Calculated properties

## TaWRu₂ (Pmmm)
DFT-PBEsol results
formation enthalpy: 0.0 eV/atom